Calculated properties

DFT-PBEsol predicts that Pb₄AsSe₃ (space group R-3m, No. 166) has an Allen–Dynes logarithmic average frequency of 8.3 meV, a λ_L (clean limit) of 83 nm, an intrinsic coherence length ξ_0 of 98 nm, a Fermi-surface variation of the superconducting energy gap Δ of 37 % and a λ_ep⟨(ħω)²⟩ of 84 meV².

DFT-PBEsol predicts that Ti3Nb3HgIn (space group R3) has an Allen–Dynes logarithmic average frequency of 14.0 meV, a λ_L (clean limit) of 97 nm, an intrinsic coherence length ξ_0 of 8 nm, a Fermi-surface variation of the superconducting energy gap Δ of 50 % and a λ_ep⟨(ħω)²⟩ of 359 meV².

DFT-PBEsol gives YPt₅P (space group P4/mmm, No. 123) an Allen–Dynes logarithmic average frequency of 14.7 meV and a λ_ep⟨(ħω)²⟩ of 84 meV².

DFT-PBEsol gives MgPt3 (space group Pm-3m) an Allen–Dynes logarithmic average frequency of 13.2 meV, a λ_L (clean limit) of 36 nm, an intrinsic coherence length ξ_0 of 893 nm and a λ_ep⟨(ħω)²⟩ of 94 meV².

DFT-PBEsol predicts that RhPdBe₂ (space group Fm-3m, No. 225) has an Allen–Dynes logarithmic average frequency of 25.3 meV and a λ_ep⟨(ħω)²⟩ of 187 meV².

DFT-PBEsol gives CrB-type CaSi (space group Cmcm) an Allen–Dynes logarithmic average frequency of 23.7 meV and a λ_ep⟨(ħω)²⟩ of 184 meV².

DFT-PBEsol predicts that L10 PtHg has an Allen–Dynes logarithmic average frequency of 8.5 meV and a λ_ep⟨(ħω)²⟩ of 15 meV².

DFT-PBEsol predicts that Lu₃ScPb₂Te₂ (space group R3m, No. 160) has an Allen–Dynes logarithmic average frequency of 10.4 meV and a λ_ep⟨(ħω)²⟩ of 34 meV².

DFT-PBEsol gives LiLa₂Rh (space group Fm-3m, No. 225) an Allen–Dynes logarithmic average frequency of 5.6 meV, a λ_L (clean limit) of 66 nm, an intrinsic coherence length ξ_0 of 36 nm, a Fermi-surface variation of the superconducting energy gap Δ of 11 % and a λ_ep⟨(ħω)²⟩ of 126 meV².

DFT-PBEsol gives vulcanite copper monotelluride (space group Pmmn, No. 59) an Allen–Dynes logarithmic average frequency of 6.7 meV, a λ_L (clean limit) of 45 nm, an intrinsic coherence length ξ_0 of 1156 nm, a Fermi-surface variation of the superconducting energy gap Δ of 232 % and a λ_ep⟨(ħω)²⟩ of 45 meV².

DFT-PBEsol gives ThRhGe3 (space group I4mm) an Allen–Dynes logarithmic average frequency of 12.7 meV and a λ_ep⟨(ħω)²⟩ of 89 meV².

DFT-PBEsol predicts that Sc₃MgN (space group Pm-3m, No. 221) has an Allen–Dynes logarithmic average frequency of 20.5 meV, a λ_L (clean limit) of 143 nm, an intrinsic coherence length ξ_0 of 83 nm, a Fermi-surface variation of the superconducting energy gap Δ of 28 % and a λ_ep⟨(ħω)²⟩ of 312 meV².